{"compound": "Pd1 Sc6 Si2", "space_group": "P-62m", "method": "r2SCAN", "absorption of a small sphere in water (400 to 700 nm) [μm²/μm³]": 17, "absorption of a small sphere in water (700 to 1350 nm) [μm²/μm³]": 6.9}
{"compound": "Y3Al2", "space_group": "P4/mbm", "method": "r2SCAN", "absorption of a small sphere in water (400 to 700 nm) [μm²/μm³]": 26, "absorption of a small sphere in water (700 to 1350 nm) [μm²/μm³]": 6.1}
{"compound": "Magnéli phase V5O9", "method": "r2SCAN+U", "absorption of a small sphere in water (400 to 700 nm) [μm²/μm³]": 8.9, "absorption of a small sphere in water (700 to 1350 nm) [μm²/μm³]": 9.8}
{"compound": "Bi1 Ca2 In8", "space_group": "P4/mmm", "method": "r2SCAN", "absorption of a small sphere in water (400 to 700 nm) [μm²/μm³]": 11, "absorption of a small sphere in water (700 to 1350 nm) [μm²/μm³]": 2.4}
{"compound": "Mg3Ag4Al2", "space_group": "C2/m", "method": "r2SCAN", "absorption of a small sphere in water (400 to 700 nm) [μm²/μm³]": 10, "absorption of a small sphere in water (700 to 1350 nm) [μm²/μm³]": 4.4}
{"compound": "Pd1 Pt14 Ti1", "space_group": "P4/mmm", "method": "r2SCAN", "absorption of a small sphere in water (400 to 700 nm) [μm²/μm³]": 11, "absorption of a small sphere in water (700 to 1350 nm) [μm²/μm³]": 2.4}
{"compound": "FeNi4", "space_group": "Immm", "method": "r2SCAN", "absorption of a small sphere in water (400 to 700 nm) [μm²/μm³]": 12, "absorption of a small sphere in water (700 to 1350 nm) [μm²/μm³]": 4.0}
{"compound": "orthorhombic molybdenum digermanide", "method": "r2SCAN", "absorption of a small sphere in water (400 to 700 nm) [μm²/μm³]": 4.7, "absorption of a small sphere in water (700 to 1350 nm) [μm²/μm³]": 1.7}
{"compound": "LaSc2Cu9", "space_group": "P63/mmc", "method": "r2SCAN", "absorption of a small sphere in water (400 to 700 nm) [μm²/μm³]": 23, "absorption of a small sphere in water (700 to 1350 nm) [μm²/μm³]": 4.2}
{"compound": "Fe1 Rh2 W1", "space_group": "I4/mmm", "method": "r2SCAN", "absorption of a small sphere in water (400 to 700 nm) [μm²/μm³]": 7.8, "absorption of a small sphere in water (700 to 1350 nm) [μm²/μm³]": 3.6}
{"compound": "In6 Sc1 Zr1", "space_group": "P4/mmm", "method": "r2SCAN", "absorption of a small sphere in water (400 to 700 nm) [μm²/μm³]": 14, "absorption of a small sphere in water (700 to 1350 nm) [μm²/μm³]": 4.9}
{"compound": "Au2 Bi1 Cu2", "space_group": "P4/mbm", "method": "r2SCAN", "absorption of a small sphere in water (400 to 700 nm) [μm²/μm³]": 14, "absorption of a small sphere in water (700 to 1350 nm) [μm²/μm³]": 3.8}
{"compound": "TaMoZn4", "space_group": "F-43m", "method": "r2SCAN", "absorption of a small sphere in water (400 to 700 nm) [μm²/μm³]": 10, "absorption of a small sphere in water (700 to 1350 nm) [μm²/μm³]": 4.2}
{"compound": "NiAuZn6", "space_group": "P4/mmm", "method": "r2SCAN", "absorption of a small sphere in water (400 to 700 nm) [μm²/μm³]": 15, "absorption of a small sphere in water (700 to 1350 nm) [μm²/μm³]": 3.4}
{"compound": "Au1 C1 Ir1 Sc2", "space_group": "P4/mmm", "method": "r2SCAN", "absorption of a small sphere in water (400 to 700 nm) [μm²/μm³]": 20, "absorption of a small sphere in water (700 to 1350 nm) [μm²/μm³]": 7.0}
{"compound": "As3 Ge1 Mg1 Rh6", "space_group": "P-6m2", "method": "r2SCAN", "absorption of a small sphere in water (400 to 700 nm) [μm²/μm³]": 13, "absorption of a small sphere in water (700 to 1350 nm) [μm²/μm³]": 5.0}